Calculated properties

According to r2SCAN+rVV10, a RhAl(001)/KNbO₃(001)/RhAl(001) capacitor (P4mm film, Rh-terminated electrodes) under short-circuit boundary conditions (16 cation planes thick, ending in NbO2 below and KO above, CsCl-type RhAl strained to fit the film, abrupt single-domain model, polarized toward the top interface, reached by spontaneous reversal from the opposite polarity) (remark: not checked against measurements; the electrode is strained by up to 5.6%) has an out-of-plane strain in the film's middle (relative to the bulk at the same in-plane lattice) of -0.2 %.